First-principles data

Formula	Space group	Functional	Result
tetragonal Ca3Mg2	P4/mbm, tetragonal	DFT-r2SCAN	nearest neighbours (Mg–Mg) 3.23 Å; nearest neighbours (Ca–Mg) 3.39 Å
CrMnRuSn	F-43m	DFT-r2SCAN	nearest neighbours (Cr–Mn) 2.72 Å; nearest neighbours (Cr–Sn) 2.72 Å; nearest neighbours (Mn–Ru) 2.72 Å
tetragonal CaAuAl3	I4mm, tetragonal	DFT-r2SCAN	nearest neighbours (Au–Al) 2.52 Å; nearest neighbours (Ca–Al) 3.21 Å
Pd2Pt9Zn	P4/mmm	DFT-r2SCAN	nearest neighbours (Pt–Pt) 2.74 Å; nearest neighbours (Pt–Zn) 2.74 Å; nearest neighbours (Pd–Pt) 2.76 Å
triclinic C12H15ClO3	P-1, triclinic	r2SCAN+rVV10	nearest neighbours (H–O) 1.01 Å; nearest neighbours (C–H) 1.08 Å; nearest neighbours (C–O) 1.25 Å; nearest neighbours (C–C) 1.37 Å; nearest neighbours (C–Cl) 1.81 Å
orthorhombic Sc2PtSi3	Fmmm, orthorhombic	DFT-r2SCAN	nearest neighbours (Si–Si) 2.28 Å; nearest neighbours (Pt–Si) 2.31 Å; nearest neighbours (Sc–Si) 2.94 Å; nearest neighbours (Sc–Pt) 2.97 Å
monoclinic Li2MnTiSe4	P2/m, monoclinic	DFT-r2SCAN	nearest neighbours (Ti–Se) 2.59 Å; nearest neighbours (Mn–Se) 2.62 Å; nearest neighbours (Li–Se) 2.70 Å
tetragonal Ba2ScPd3Sb4	P-4m2, tetragonal	r2SCAN+rVV10	nearest neighbours (Pd–Sb) 2.71 Å; nearest neighbours (Sc–Sb) 2.84 Å; nearest neighbours (Ba–Sb) 3.60 Å